hexagonal Al6TiTa (P-6m2), neutral antisite Ti on the Al sublattice (site 1 of 2), 24-atom supercell, elemental reference states
functional: GGA-PBE
remark: doubtful: it includes the strain energy of another functional's geometry
ΔE_f: -0.3 eV

tetragonal ordered Sn0.5Si0.5O2 (P-421m), neutral Si vacancy, 24-atom supercell, elemental reference states
functional: PBEsol+D3
remark: doubtful: it includes the strain energy of another functional's geometry
ΔE_f: 13.5 eV

HfAl3 (C2/m), neutral Al vacancy (site 1 of 3), 32-atom cell, Al-rich
functional: SevenNet-0 (machine-learned potential)
ΔE_f: 1.5 eV

Sb2Se2Te, neutral Se vacancy (3-fold site) in a sheet, biaxial strain ε_∥ = -1.5%, cell size 35 atoms, pure-element references
functional: WC
remark: doubtful: it includes the strain energy of another functional's geometry
ΔE_f: 1.6 eV

Sn3Si2 (Cm), neutral Sn vacancy (site 3 of 6), 30-atom cell, Si-rich
functional: r²SCAN
ΔE_f: 2.2 eV

tetragonal NaAuF4 (sodium tetrafluoroaurate) (I4/mcm), neutral F vacancy, 24-atom supercell, elemental reference states
functional: GGA-PBEsol
ΔE_f: 3.1 eV

rhombohedral W2TaN3 (R32), neutral Ta vacancy, 24-atom supercell, elemental reference states
functional: GGA-PBEsol
ΔE_f: 0.0 eV

CdMg4S5 (Cm), neutral Mg vacancy (site 2 of 4), 30-atom cell, from the pure elements
functional: GGA-PBEsol
ΔE_f: 6.2 eV

1T-niobium disulfide, neutral H at an interstitial site, biaxially strained by +1% in the (0001) plane, supercell of 27 atoms, niobium-rich
functional: PBE+D3(BJ)
ΔE_f: -0.1 eV

tetragonal SnPb3S4 (P4/mmm), neutral S vacancy (next to 5 Pb and 1 Sn), 32-atom supercell, elemental reference states
functional: r²SCAN
ΔE_f: 2.3 eV

monoclinic Ti3SrBa2O9 (Pm), neutral Ba vacancy (site 1 of 2), 30-atom supercell, elemental reference states
functional: SevenNet-l3i5 (machine-learned potential)
ΔE_f: 8.3 eV

GeSiO4 (Cmmm), neutral Si vacancy, 24-atom cell, from the pure elements
functional: GGA-PBE
remark: doubtful: it includes the strain energy of another functional's geometry
ΔE_f: 13.7 eV

cubic BiPtGd (F-43m), neutral O at an interstitial site, 24-atom supercell, elemental reference states
functional: r²SCAN
ΔE_f: -1.7 eV

monoclinic PaCl5 (protactinium pentachloride) (C2/c), neutral Cl vacancy (site 1 of 3), in the protactinium-rich limit, using a cell of 36 atoms
functional: rVV10
ΔE_f: 0.1 eV

rhombohedral Sn3Hf3N8 (R-3m), neutral N vacancy (next to 3 Hf and 1 Sn), 28-atom supercell, elemental reference states
functional: PET-OMat-S (machine-learned potential)
ΔE_f: 2.2 eV

trigonal Al2Ga4N5P (P3m1), neutral Ga vacancy (site 2 of 4), 36-atom supercell, elemental reference states
functional: MACE-MPA-0 (machine-learned potential)
ΔE_f: 3.8 eV